DFT results

[r2SCAN+U+rVV10] MoCl₃ [Pnna, orthorhombic]: theoretical band gap = 3.19 eV
[hybrid DFT (HSE06)] AgF [R-3m, rhombohedral]: theoretical band gap = 1.24 eV [measured: AgF (rocksalt, Fm-3m): band gap 2.8 eV (indirect)]
[G0W0 with spin-orbit coupling] CsRb₂AuF₄ [P-3m1, trigonal]: theoretical band gap = 6.38 eV
[hybrid DFT (HSE06)] Tl₃PbF₅ [P4/nmm, tetragonal]: theoretical band gap = 3.83 eV
[DFT-PBE] Rb₃AlO₃ [C2/m, monoclinic]: theoretical band gap = 2.65 eV
[HSEsol] LaSeBr [R-3m, rhombohedral]: theoretical band gap = 3.70 eV
[DFT (r2SCAN)] MnSnP2 [I-42d]: theoretical band gap = 1.17 eV
[hybrid DFT (HSE06)] Be(HCO3)(OH) [P21]: theoretical band gap = 7.95 eV
[HSEsol] rocksalt AgBr [Fm-3m, cubic]: theoretical band gap = 1.85 eV [measured: band gap 2.71 eV (indirect)]
[hybrid DFT (HSE06)] Mg(IO₃)(IO₄) [Pmn2₁, orthorhombic]: theoretical band gap = 3.65 eV
[DFT-PBE] LaPdSi [P63/mmc]: theoretical band gap = 0.00 eV
[HSE06 with spin-orbit coupling] BiSn2Se2I3 [Cmc21]: theoretical band gap = 1.20 eV